Relaxed structures from a DFT study of Ca on Al's site at the threading mixed (a+c) dislocation in AlN (P63mc)

They can include metastable forms and reference structures, such as a clean host or a free molecule. Learned potentials proposed many of the starting structures, and made any amorphous part.

The defect in the dipole's cell (Al335CaN336, charge -1), relaxed in r2SCAN:
672
Lattice="18.421 -18.8895 1.8583 18.7425 18.8895 -2.6399 0 0 9.9566" pbc="T T T"
N 16.725 11.743 -1.464
N 22.901 11.656 -1.541
Al 27.489 7.233 -1.405
N 19.842 11.698 -1.419
Al 25.941 9.853 -1.266
N 21.574 14.376 -1.27
N 15.353 14.504 -1.293
Al 13.506 9.947 -1.154
N 18.498 14.421 -1.22
Al 24.435 7.208 -1.079
Al 26.068 4.578 -1.046
Al 15.114 7.207 -0.998
Al 22.878 9.872 -0.997
Al 24.467 12.52 -1.014
N 20.4 17.101 -0.962
Al 18.26 7.217 -0.883
Al 21.367 7.203 -0.91
Al 16.659 9.924 -0.937
Al 19.79 9.896 -0.887
Al 15.156 12.658 -0.915
N 17.319 17.161 -0.946
Al 27.888 2.026 -0.776
Al 16.834 4.518 -0.798
Al 19.956 4.52 -0.771
Al 23.034 4.521 -0.845
Al 18.308 12.601 -0.78
Al 21.412 12.57 -0.814
Al 31.399 1.26 -0.676
Al 24.839 1.851 -0.681
Al 29.59 -0.505 -0.551
Al 34.507 1.01 -0.628
Al 18.676 1.821 -0.581
Al 21.763 1.82 -0.609
Al 16.971 15.336 -0.575
Al 20.085 15.286 -0.561
Al 26.669 -0.814 -0.415
N 31.875 4.681 -0.292
Al 18.909 18.011 -0.26
Al 9.443 0.453 -0.071
Al 33.415 3.712 -0.087
N 7.096 4.41 -0.013
Al 6.556 0.777 0.058
Al 3.501 0.867 0.069
N 30.519 -4.216 0.246
Al 13.179 -3.683 0.238
Al 28.688 -3.478 0.192
N 28.987 4.636 0.336
N 8.833 7.088 0.301
Al 5.432 3.536 0.391
N 10.401 9.892 0.445
N 10.379 4.265 0.484
N 27.442 7.247 0.475
Al 30.409 -6.106 0.566
N 8.725 -4.67 0.639
Al 8.622 3.434 0.604
N 25.902 9.879 0.619
Al 11.77 -6.377 0.714
Al 30.558 3.855 0.741
Al 7.194 6.204 0.701
N 11.967 7.111 0.654
N 7.178 -7.279 0.796
N 26.053 4.559 0.835
N 24.415 7.211 0.807
N 13.53 9.931 0.764
N 32.651 -1.573 0.942
Al 29.021 6.393 0.894
N 15.13 7.19 0.914
N 22.855 9.888 0.895
N 24.418 12.559 0.873
Al 10.258 -9.024 0.982
Al 10.278 -3.877 1.007
N 13.678 4.41 0.964
N 23.04 4.51 1.047
Al 10.365 6.125 1.044
N 18.271 7.21 1.02
N 21.366 7.202 0.986
Al 27.475 9.002 1.045
N 16.67 9.928 0.972
N 19.784 9.906 1.012
N 15.168 12.673 0.993
Al 32.178 -3.437 1.083
N 27.929 1.953 1.108
N 16.854 4.495 1.11
N 19.971 4.508 1.129
N 18.296 12.621 1.122
N 21.381 12.597 1.082
Al 8.749 -6.419 1.209
N 5.831 -4.579 1.173
N 31.407 1.402 1.22
N 24.856 1.829 1.215
Al 11.939 8.975 1.194
N 29.55 -0.546 1.329
N 34.501 1.044 1.274
N 12.499 1.611 1.329
N 15.602 1.763 1.313
N 18.695 1.803 1.321
N 21.78 1.805 1.291
Al 25.984 6.344 1.31
N 20.037 15.323 1.337
N 16.934 15.365 1.326
Al 27.624 3.743 1.391
Al 13.557 6.261 1.418
Al 24.411 8.983 1.375
Al 13.525 11.775 1.363
N 7.798 -1.972 1.502
N 20.511 -0.905 1.524
N 23.588 -0.897 1.501
N 26.645 -0.83 1.478
Al 12.158 3.442 1.54
Al 22.927 6.307 1.544
Al 15.078 9.024 1.463
Al 22.915 11.651 1.547
N 4.733 -1.838 1.612
N 11.317 -1.335 1.633
N 14.347 -0.995 1.636
N 17.431 -0.917 1.566
Al 34.266 -0.798 1.622
Al 24.611 3.635 1.636
Al 16.714 6.317 1.599
Al 19.838 6.314 1.635
Al 18.222 9.017 1.587
Al 21.334 8.99 1.558
Al 16.694 11.733 1.612
N 18.863 18.053 1.638
N 22.325 -14.39 1.714
N 19.211 -14.336 1.731
Al 7.391 -3.753 1.735
N 19.231 -3.613 1.749
N 22.319 -3.617 1.719
Al 31.312 -0.522 1.75
Al 15.319 3.585 1.717
Al 21.545 3.613 1.749
Al 19.833 11.688 1.661
Al 15.262 14.473 1.699
N 25.432 -3.594 1.76
N 9.414 0.483 1.792
Al 18.448 3.616 1.774
N 33.39 3.788 1.783
Al 18.458 14.396 1.835
Al 21.554 14.356 1.811
N 16.156 -14.265 1.891
N 20.931 -11.688 1.874
N 24.077 -11.741 1.93
N 22.543 -9.024 1.931
N 20.93 -6.318 1.87
N 24.051 -6.327 1.901
N 16.168 -3.633 1.864
N 6.562 0.815 1.948
Al 23.363 0.918 1.927
Al 26.457 0.997 1.859
Al 29.556 1.347 1.896
Al 18.848 -17.974 1.956
N 17.836 -11.644 1.976
N 19.427 -8.993 1.959
N 25.686 -9.038 2.048
N 17.838 -6.308 1.961
Al 4.404 -3.646 1.989
N 28.569 -3.464 2.044
Al 14.125 0.836 2.01
N 3.516 0.895 1.967
Al 17.192 0.9 1.989
Al 20.275 0.908 1.969
Al 33.031 2.005 2.031
N 16.342 -8.98 2.134
N 27.201 -6.282 2.063
N 13.152 -3.759 2.104
Al 17.283 17.122 2.121
Al 20.369 17.073 2.11
Al 20.734 -15.297 2.218
N 14.778 -6.342 2.188
Al 19.009 -1.801 2.204
Al 22.089 -1.8 2.171
Al 25.177 -1.767 2.169
Al 28.256 -1.616 2.185
Al 11.174 0.523 2.178
Al 17.668 -15.251 2.302
N 14.77 -11.607 2.253
Al 15.942 -1.823 2.283
Al 9.485 -1.481 2.334
Al 6.347 -1.02 2.284
Al 3.248 -0.926 2.344
N 5.451 3.568 2.298
Al 22.473 -12.619 2.426
Al 20.8 -4.508 2.369
Al 23.906 -4.501 2.378
Al 12.897 -1.97 2.397
Al 19.375 -12.58 2.454
Al 20.981 -9.904 2.511
N 13.269 -8.975 2.454
Al 19.401 -7.2 2.523
Al 22.5 -7.214 2.488
N 30.406 -6.202 2.477
Al 17.734 -4.506 2.452
Al 27.04 -4.436 2.513
N 8.633 3.434 2.493
N 30.423 3.724 2.513
Al 16.319 -12.535 2.647
Al 17.9 -9.879 2.621
Al 24.101 -9.933 2.552
Al 25.639 -7.203 2.586
N 11.719 -6.346 2.593
N 7.217 6.216 2.61
N 11.728 -11.599 2.674
Al 27.243 -9.955 2.743
Al 16.344 -7.204 2.695
Al 14.718 -4.553 2.656
Al 8.192 1.593 2.651
Al 5.112 1.74 2.66
Al 2.029 1.8 2.666
Al 28.789 -7.143 2.847
N 10.151 -3.665 2.778
Al 31.964 4.613 2.82
N 28.96 6.363 2.774
Al 14.841 -9.856 2.885
N 10.208 -8.999 2.863
N 27.427 8.98 2.929
Al 13.297 -12.485 3.047
Al 13.299 -7.212 3.016
Al 30.392 -4.342 3.037
N 32.163 -3.436 3.013
Al 7.097 4.371 3.049
N 10.418 6.12 2.966
N 8.694 -6.365 3.088
Al 11.708 -4.559 3.109
N 11.974 8.958 3.113
N 25.93 6.316 3.196
Al 11.791 -9.858 3.272
N 27.524 3.679 3.255
N 13.587 6.242 3.329
N 24.375 8.968 3.263
N 13.57 11.79 3.263
N 12.143 3.448 3.434
N 22.888 6.285 3.439
Al 8.801 7.079 3.363
N 15.102 9.019 3.372
N 22.902 11.656 3.437
Al 10.267 -7.253 3.456
N 34.226 -0.767 3.51
N 24.546 3.6 3.527
Al 29.096 4.616 3.454
N 16.713 6.301 3.504
N 19.816 6.297 3.536
N 18.224 9.015 3.491
N 21.318 8.984 3.453
Al 10.361 9.89 3.518
N 16.717 11.753 3.522
N 7.291 -3.668 3.6
N 31.285 -0.529 3.622
N 15.299 3.562 3.624
N 21.498 3.583 3.648
Al 10.424 4.299 3.57
Al 27.49 7.233 3.573
N 19.843 11.697 3.56
N 15.399 14.532 3.638
N 18.415 3.59 3.678
Al 11.951 7.13 3.715
Al 25.941 9.853 3.712
N 18.522 14.418 3.74
N 21.582 14.375 3.705
Al 8.843 -4.629 3.757
N 23.309 0.885 3.828
N 26.403 0.968 3.759
N 29.517 1.317 3.785
Al 13.503 9.955 3.834
N 18.858 -17.946 3.857
Al 7.224 -7.262 3.894
N 4.337 -3.6 3.88
N 14.098 0.8 3.906
N 17.155 0.865 3.888
N 20.228 0.875 3.869
N 33.019 2.049 3.91
Al 26.065 4.581 3.931
Al 24.435 7.209 3.899
Al 32.611 -1.68 3.961
Al 13.655 4.457 4.026
Al 15.113 7.209 3.98
Al 16.655 9.928 4.041
Al 22.878 9.872 3.981
Al 24.468 12.52 3.964
N 20.405 17.102 4.013
N 17.325 17.171 4.034
N 20.748 -15.271 4.12
N 18.962 -1.835 4.103
N 22.04 -1.832 4.071
N 25.127 -1.798 4.071
N 28.203 -1.641 4.061
N 11.155 0.552 4.053
Al 23.031 4.523 4.133
Al 18.258 7.219 4.095
Al 21.366 7.204 4.068
Al 19.789 9.896 4.091
Al 15.14 12.675 4.062
N 17.67 -15.223 4.196
N 15.898 -1.863 4.179
N 9.429 -1.38 4.236
N 6.29 -0.966 4.186
N 3.194 -0.879 4.243
Al 27.878 2.027 4.195
Al 16.833 4.519 4.18
Al 19.954 4.522 4.207
Al 18.313 12.601 4.196
Al 21.415 12.569 4.163
N 22.481 -12.6 4.328
Al 5.842 -4.6 4.27
N 17.685 -4.536 4.345
N 20.757 -4.533 4.268
N 23.86 -4.527 4.281
N 12.877 -2.025 4.276
Al 34.48 0.981 4.331
Al 31.386 1.248 4.289
Al 24.828 1.858 4.293
N 19.371 -12.562 4.35
N 20.97 -9.899 4.41
N 19.37 -7.212 4.419
N 22.479 -7.227 4.39
N 26.971 -4.485 4.391
Al 29.557 -0.501 4.448
Al 12.501 1.68 4.399
Al 15.586 1.796 4.388
Al 18.674 1.822 4.397
Al 21.757 1.822 4.37
Al 17.057 15.342 4.419
Al 20.105 15.286 4.416
N 16.302 -12.511 4.533
N 17.876 -9.873 4.513
N 24.103 -9.935 4.459
N 25.625 -7.227 4.497
N 14.653 -4.589 4.539
N 8.142 1.655 4.542
Al 17.37 -17.036 4.581
N 16.298 -7.217 4.583
Al 7.744 -2.046 4.601
Al 17.414 -0.892 4.644
Al 20.489 -0.888 4.603
Al 23.563 -0.877 4.581
Al 26.615 -0.783 4.567
N 1.986 1.843 4.565
N 5.071 1.786 4.559
N 27.257 -9.98 4.659
Al 4.7 -1.869 4.689
Al 11.288 -1.213 4.728
Al 14.334 -0.951 4.712
N 31.876 4.675 4.686
Al 18.925 18.018 4.72
Al 19.246 -14.373 4.814
Al 22.344 -14.42 4.788
N 14.802 -9.861 4.771
N 28.775 -7.197 4.753
Al 19.216 -3.596 4.829
Al 22.293 -3.601 4.796
Al 25.387 -3.572 4.848
N 13.256 -12.495 4.924
N 13.24 -7.239 4.899
Al 20.922 -6.306 4.948
N 30.122 -4.401 4.875
Al 16.167 -3.607 4.95
Al 9.441 0.453 4.908
Al 33.414 3.7 4.889
Al 16.213 -14.31 4.983
Al 24.071 -11.753 4.999
Al 20.945 -11.701 4.952
Al 19.439 -8.991 5.04
Al 22.539 -9.021 5.005
Al 17.844 -6.296 5.045
Al 24.031 -6.31 4.973
N 11.623 -4.638 4.977
Al 28.485 -3.463 4.959
Al 6.553 0.776 5.036
Al 3.495 0.866 5.046
N 7.093 4.408 4.965
Al 17.871 -11.66 5.063
Al 25.667 -9.035 5.115
Al 27.165 -6.254 5.136
N 11.743 -9.879 5.153
Al 16.37 -8.979 5.223
Al 13.179 -3.683 5.216
Al 14.827 -11.629 5.347
N 10.209 -7.283 5.336
Al 14.799 -6.323 5.282
N 28.996 4.633 5.315
N 8.829 7.082 5.281
Al 5.43 3.535 5.369
N 10.383 9.869 5.434
Al 13.313 -8.988 5.549
Al 30.308 -6.184 5.49
N 10.379 4.263 5.462
N 27.445 7.246 5.453
N 8.726 -4.67 5.617
Al 8.621 3.433 5.582
N 11.968 7.106 5.632
N 25.903 9.878 5.597
Al 11.77 -6.377 5.693
Al 30.565 3.84 5.72
Al 7.192 6.201 5.68
N 13.543 9.916 5.747
Al 11.789 -11.628 5.773
N 7.178 -7.279 5.774
N 26.052 4.563 5.812
N 24.416 7.212 5.786
N 32.687 -1.473 5.877
N 13.678 4.408 5.943
Al 29.025 6.391 5.871
N 15.134 7.185 5.893
N 16.672 9.928 5.949
N 22.856 9.887 5.873
N 24.42 12.558 5.851
Al 10.259 -9.025 5.96
Al 10.279 -3.877 5.985
N 23.038 4.513 6.025
Al 10.364 6.124 6.022
N 18.271 7.21 5.999
N 21.366 7.202 5.964
Al 27.476 9.001 6.023
N 19.786 9.904 5.99
N 15.168 12.699 5.973
N 27.924 1.96 6.081
N 16.854 4.494 6.088
N 19.97 4.508 6.108
N 18.305 12.623 6.099
N 21.385 12.596 6.06
Al 8.749 -6.419 6.187
N 5.834 -4.579 6.15
N 34.507 1.075 6.239
N 31.405 1.433 6.187
N 24.845 1.842 6.192
Al 11.941 8.973 6.168
Al 32.646 -3.227 6.317
N 29.553 -0.519 6.324
N 12.499 1.611 6.308
N 15.601 1.763 6.292
N 18.694 1.802 6.299
N 21.776 1.807 6.27
Al 25.984 6.346 6.288
Al 13.501 11.778 6.326
N 20.063 15.324 6.315
N 17.02 15.37 6.317
Al 27.625 3.749 6.365
Al 13.558 6.26 6.397
Al 15.083 9.019 6.442
Al 24.412 8.984 6.353
N 17.327 -16.995 6.476
N 7.799 -1.972 6.48
N 17.428 -0.917 6.545
N 20.504 -0.905 6.503
N 23.571 -0.892 6.48
N 26.594 -0.776 6.453
Al 12.158 3.442 6.519
Al 22.927 6.309 6.523
Al 21.335 8.99 6.536
Al 22.918 11.65 6.526
N 4.735 -1.837 6.589
N 11.316 -1.335 6.611
N 14.346 -0.995 6.614
Al 34.31 -0.741 6.615
Al 24.608 3.643 6.615
Al 16.715 6.315 6.577
Al 19.838 6.314 6.614
Al 18.223 9.017 6.566
Al 16.695 11.733 6.582
Al 19.837 11.684 6.638
N 18.891 18.062 6.615
N 22.322 -14.392 6.692
N 19.207 -14.34 6.709
Al 7.393 -3.753 6.712
N 19.223 -3.613 6.728
N 22.298 -3.617 6.7
N 25.366 -3.586 6.75
Al 31.32 -0.478 6.729
Al 15.319 3.585 6.696
Al 21.544 3.614 6.728
N 20.925 -6.32 6.849
N 16.165 -3.634 6.843
N 28.31 -3.336 6.76
N 9.414 0.484 6.771
Al 26.445 1.027 6.846
Al 18.448 3.615 6.753
N 33.389 3.798 6.762
Al 18.504 14.389 6.836
Al 21.57 14.353 6.793
Al 15.38 14.477 6.771
Al 18.836 -17.979 6.931
N 16.153 -14.271 6.867
N 20.929 -11.69 6.852
N 24.075 -11.742 6.909
N 19.425 -8.995 6.937
N 22.54 -9.026 6.909
N 17.836 -6.309 6.94
N 24.042 -6.327 6.88
N 6.562 0.816 6.926
N 3.517 0.897 6.945
Al 20.273 0.908 6.948
Al 23.359 0.922 6.905
Al 29.555 1.373 6.88
N 17.834 -11.647 6.954
N 25.684 -9.037 7.028
Al 4.409 -3.646 6.966
Al 14.124 0.836 6.989
Al 17.191 0.9 6.968
Al 33.034 2.019 7.016
N 16.341 -8.981 7.113
N 27.192 -6.258 7.051
N 13.151 -3.76 7.083
Al 25.162 -1.757 7.147
Al 28.199 -1.582 7.101
Al 17.323 17.133 7.109
Al 20.386 17.074 7.093
Al 20.731 -15.299 7.196
N 14.77 -11.609 7.232
N 14.777 -6.343 7.166
Al 19.006 -1.802 7.183
Al 22.082 -1.8 7.151
Al 11.174 0.523 7.156
Al 17.662 -15.26 7.277
Al 20.79 -4.509 7.35
Al 15.941 -1.824 7.261
Al 9.485 -1.481 7.313
Al 6.349 -1.019 7.262
Al 3.253 -0.924 7.321
N 5.452 3.57 7.276
Al 19.373 -12.583 7.432
Al 22.472 -12.62 7.404
N 13.269 -8.976 7.432
N 30.398 -6.343 7.372
Al 17.73 -4.507 7.431
Al 23.881 -4.504 7.364
Al 12.896 -1.97 7.376
Al 20.979 -9.906 7.49
Al 24.1 -9.933 7.53
Al 19.399 -7.203 7.501
Al 22.496 -7.217 7.465
Al 27.019 -4.387 7.463
N 8.633 3.436 7.471
N 30.421 3.723 7.495
Al 16.318 -12.539 7.625
Al 17.899 -9.882 7.6
Al 25.639 -7.196 7.56
N 11.719 -6.347 7.571
Al 14.716 -4.553 7.634
Al 8.193 1.595 7.63
Al 5.113 1.742 7.639
Al 2.033 1.803 7.644
N 7.22 6.221 7.589
N 11.73 -11.6 7.652
Al 27.234 -9.963 7.728
Al 16.343 -7.205 7.673
N 10.209 -8.999 7.841
Al 28.803 -7.156 7.819
Ca 30.276 -4.084 7.792
N 10.151 -3.665 7.756
Al 31.961 4.617 7.799
N 28.96 6.364 7.752
Al 14.841 -9.858 7.863
N 10.419 6.123 7.944
N 27.427 8.98 7.907
Al 13.298 -12.491 8.025
Al 13.298 -7.213 7.994
Al 7.098 4.375 8.028
N 8.694 -6.365 8.066
Al 11.708 -4.559 8.087
N 32.495 -3.245 8.098
N 11.978 8.958 8.087
N 27.525 3.674 8.232
N 25.931 6.314 8.175
N 24.375 8.968 8.242
Al 11.791 -9.86 8.25
N 13.587 6.242 8.308
Al 8.806 7.088 8.342
N 13.575 11.784 8.258
Al 10.267 -7.253 8.434
N 12.143 3.448 8.412
Al 29.093 4.618 8.431
N 22.889 6.284 8.417
N 15.106 9.015 8.353
N 21.318 8.984 8.432
N 34.295 -0.705 8.503
N 24.549 3.597 8.508
Al 10.423 4.301 8.547
N 16.714 6.299 8.483
N 19.817 6.296 8.514
N 18.227 9.012 8.469
Al 10.385 9.919 8.49
N 7.294 -3.668 8.578
N 31.334 -0.508 8.598
N 15.3 3.562 8.602
N 21.5 3.582 8.627
Al 8.845 -4.63 8.735
N 18.416 3.589 8.657
Al 11.95 7.133 8.692
N 18.859 -17.94 8.833
N 20.233 0.874 8.849
N 23.318 0.882 8.807
N 26.422 0.958 8.751
N 29.53 1.32 8.768
Al 7.226 -7.263 8.872
N 4.346 -3.6 8.858
N 14.099 0.799 8.884
N 17.157 0.865 8.867
N 33.031 2.062 8.897
N 28.275 -1.696 9.028
Al 32.713 -1.592 9.005
N 11.156 0.551 9.031
Al 13.655 4.457 9.004
N 20.749 -15.269 9.098
N 18.969 -1.835 9.082
N 22.055 -1.832 9.052
N 25.16 -1.798 9.053
N 17.672 -15.215 9.171
Al 5.848 -4.602 9.249
N 20.772 -4.531 9.249
N 15.901 -1.863 9.157
N 9.431 -1.38 9.214
N 6.295 -0.965 9.164
N 3.205 -0.877 9.221
N 19.372 -12.559 9.328
N 22.483 -12.597 9.306
N 17.691 -4.535 9.324
N 23.905 -4.523 9.271
N 12.879 -2.025 9.254
N 20.973 -9.896 9.389
N 24.109 -9.928 9.438
N 19.374 -7.21 9.397
N 22.488 -7.222 9.369
N 27.145 -4.438 9.414
Al 12.502 1.68 9.378
Al 15.587 1.795 9.367
N 16.303 -12.508 9.511
N 17.877 -9.872 9.491
N 25.65 -7.21 9.475
N 14.655 -4.589 9.518
N 8.144 1.656 9.521
N 1.994 1.846 9.543
N 5.075 1.788 9.537
Al 17.377 -17.023 9.56
N 27.267 -9.962 9.645
N 16.3 -7.216 9.562
Al 7.747 -2.046 9.579
Al 17.418 -0.893 9.623
Al 20.498 -0.889 9.581
Al 23.584 -0.88 9.559
N 14.802 -9.86 9.749
Al 4.707 -1.87 9.668
Al 11.29 -1.213 9.707
Al 14.336 -0.951 9.69
Al 19.247 -14.369 9.792
Al 22.345 -14.417 9.766
N 28.844 -7.132 9.752
Al 19.224 -3.596 9.808
Al 22.316 -3.6 9.775
Al 25.457 -3.566 9.818
N 13.254 -12.493 9.902
Al 20.947 -11.699 9.931
N 13.241 -7.238 9.877
Al 20.928 -6.305 9.927
Al 16.17 -3.607 9.928
Al 16.214 -14.305 9.962
Al 17.872 -11.658 10.041
Al 24.074 -11.748 9.978
Al 19.44 -8.99 10.019
Al 22.542 -9.018 9.984
Al 17.847 -6.296 10.023
Al 24.045 -6.308 9.954
N 11.623 -4.637 9.955
N 11.743 -9.878 10.131
Al 25.674 -9.025 10.095
Al 27.201 -6.25 10.112
Al 16.371 -8.978 10.202
Al 14.826 -11.628 10.325
N 10.209 -7.282 10.314
Al 14.8 -6.322 10.261
Al 13.313 -8.987 10.527
Al 11.788 -11.627 10.752
N 17.345 -16.978 11.458
